Calculated properties

[r²SCAN+rVV10] monoclinic Ti2O3 [C2/m, No. 12]: mass per unit volume = 4.55 g/cm³, decomposition energy (negative if stable) = 47 meV per atom, E_coh = 6.87 eV atom⁻¹, electronic density of states at the Fermi level N(EF) = 0.19 per eV per atom; vs experimental value: Ti2O3 (R-3c): cohesive energy 6.641 eV per atom (heats of formation); Ti2O3 (trigonal, R-3c): density 4.6 g/cm³
[r2SCAN] triclinic CaCO3 [P1, No. 1]: mass per unit volume = 2.80 g/cm³, E_coh = 6.06 eV atom⁻¹; vs experimental value: CaCO3 (R-3c): cohesive energy 2849.3 kJ/mol (298 K, standard enthalpy of atomisation); CaCO3 (calcite, R-3c): density 2.712 g/cm³ (298 K, X-ray density)
[r2SCAN] Ba3ZrTi2O9 [Cm]: mass per unit volume = 6.10 g/cm³, decomposition energy (negative if stable) = 5 meV per atom, E_coh = 6.58 eV atom⁻¹
[r2SCAN] orthorhombic HfIrGe [Pnma, No. 62]: mass per unit volume = 14.97 g/cm³, decomposition energy (negative if stable) = -80 meV per atom, E_coh = 6.71 eV atom⁻¹, electronic density of states at the Fermi level N(EF) = 0.61 per eV per atom
[r2SCAN] trigonal Pd3ZnIn2 [P-3m1, No. 164]: mass per unit volume = 10.40 g/cm³, decomposition energy (negative if stable) = 27 meV per atom, E_coh = 3.65 eV atom⁻¹, electronic density of states at the Fermi level N(EF) = 0.33 per eV per atom
[r2SCAN] Tm2Cd6Zn [P6/mmm]: mass per unit volume = 9.00 g/cm³, decomposition energy (negative if stable) = 60 meV per atom, electronic density of states at the Fermi level N(EF) = 0.32 per eV per atom
[rev-vdW-DF2] CdPSeS2 [C2/m]: mass per unit volume = 4.06 g/cm³
[r2SCAN] ZnTiF6 [Fm-3m]: mass per unit volume = 3.24 g/cm³, decomposition energy (negative if stable) = 8 meV per atom, E_coh = 4.70 eV atom⁻¹